1. tetragonal CuSb2Ti5 [I4/mcm, tetragonal], (101) facet, top layer Ti, then Sb: r2SCAN site-projected magnetic moment of the outermost Ti atoms 0.90 μB
2. orthorhombic AlO5Ti2 [Cmcm, orthorhombic], (023) facet, top layer O, then 2 O: r2SCAN site-projected magnetic moment of the outermost Ti atoms 0.22 μB
3. α-Sr2VO4 [I4/mmm], (001) surface, ending in O over Sr: r2SCAN site-projected magnetic moment of the outermost V atoms 0.78 μB
4. trigonal Mn2Na14O9 [P-3, trigonal], (0001) facet, top layer 3 Na, then 3 O: r²SCAN+U site-projected magnetic moment of the outermost Mn atoms 4.01 μB
5. ErTiGe [P4/nmm], (101) surface, ending in half a plane of Ge over Ti: r2SCAN (remark: 4f moments left out) site-projected magnetic moment of the outermost Ti atoms 0.64 μB
6. monoclinic B2CrF8 [C2/c, monoclinic], (11-1) facet, top layer F, then B: r²SCAN+U site-projected magnetic moment of the outermost Cr atoms 3.16 μB
7. monoclinic BaCaF7Fe [P2/c, monoclinic], (001) facet, top layer 3 F, then Ba: r²SCAN+U site-projected magnetic moment of the outermost Fe atoms 4.00 μB
8. rhombohedral K3Mn2O8 [R-3m, rhombohedral], (01-12) facet, top layer O, then K: r2SCAN site-projected magnetic moment of the outermost Mn atoms 0.33 μB
9. monoclinic AgC2NiO6 [C2/c, monoclinic], (22-1) facet, top layer O, then O and 2 O: r²SCAN+U site-projected magnetic moment of the outermost Ni atoms 1.71 μB, site-projected magnetic moment of the outermost Ag atoms 0.30 μB
10. trigonal O6SnV2 [P-31m, trigonal], (10-12) facet, top layer O, then V, O and O: r2SCAN site-projected magnetic moment of the outermost V atoms 0.01 μB
11. beta-FeHTi [Pmma, orthorhombic], (101) facet, top layer a half layer of H, then Fe: r2SCAN site-projected magnetic moment of the outermost Ti atoms 0.63 μB
12. monoclinic Al8Fe3 [C2/c, monoclinic], (10-1) facet, top layer 2 Al, then Al: r2SCAN site-projected magnetic moment of the outermost Fe atoms 1.23 μB
13. SrCrF4 [I4/mcm], (001) surface, ending in half a plane of Cr over 2 F: r²SCAN+U site-projected magnetic moment of the outermost Cr atoms 2.95 μB
14. Y2Fe2B2C [C2/m], (20-1) surface, ending in B over Fe: r2SCAN site-projected magnetic moment of the outermost Fe atoms 1.44 μB
15. monoclinic Co2NiSe4, (001) facet, top layer a half layer of Se, then a half layer of Ni, a half layer of Se and Co: r2SCAN site-projected magnetic moment of the outermost Ni atoms 0.21 μB
16. vivianite (Fe3(PO4)2·8H2O), (20-1) facet, top layer 2 H, then 2 O, 2 H, 2 O and P: r²SCAN+U+rVV10 site-projected magnetic moment of the outermost Fe atoms 3.40 μB
17. monoclinic AgF6NiZn [C2/c, monoclinic], (011) facet, top layer F, then 2 F: r²SCAN+U site-projected magnetic moment of the outermost Ni atoms 1.65 μB, site-projected magnetic moment of the outermost Ag atoms 0.53 μB
18. ilmenite-type MnO3Sn, (01-12) facet, top layer O, then O and Mn: r²SCAN+U site-projected magnetic moment of the outermost Mn atoms 4.05 μB
19. HoMnSi [Pnma], (001) surface, ending in Ho over Si: r2SCAN (remark: 4f moments left out) site-projected magnetic moment of the outermost Mn atoms 3.97 μB
20. cubic Ni2O4Ti [Fd-3m, cubic], (110) facet, top layer a half layer of NiO2, then NiTiO2: r²SCAN+U site-projected magnetic moment of the outermost Ni atoms 1.61 μB
21. double perovskite MnNiO6Sc2, (111) facet, top layer 3 O, then 2 O: r²SCAN+U site-projected magnetic moment of the outermost Mn atoms 2.54 μB, site-projected magnetic moment of the outermost Ni atoms 1.62 μB
22. trigonal Ga2NiRh3 [P-3m1, trigonal], (11-20) facet, top layer Ga2NiRh3, then Ga2NiRh3: r2SCAN site-projected magnetic moment of the outermost Rh atoms 0.31 μB, site-projected magnetic moment of the outermost Ni atoms 1.06 μB
23. MgV2O4 [I41/a], (101) surface, ending in half a plane of V over Mg: r²SCAN+U site-projected magnetic moment of the outermost V atoms 1.88 μB
24. BaAg2VS4 [I222], (011) surface, ending in half a plane of Ba over S: r2SCAN site-projected magnetic moment of the outermost V atoms 0.92 μB